Calculated properties

C18H12As4 (space group P-1)
functional: r²SCAN+D3(BJ)
remark: doubtful: the cells may differ in a second way, such as a distortion that only some of them made, so their differences needn't come from the stated change
mean distance from the As site to its first shell of neighbours: 1.846 Å

As6S2Te7 (space group C2/m)
functional: r²SCAN+D3(BJ)
mean distance from the As site to its first shell of neighbours: 2.818 Å

AsSr (space group C2/m)
functional: r2SCAN meta-GGA
mean distance from the As site to its first shell of neighbours: 2.968 Å

Al₃As₅BIn (space group Cm)
functional: HSE06 hybrid DFT
mean distance from the As site to its first shell of neighbours: 2.375 Å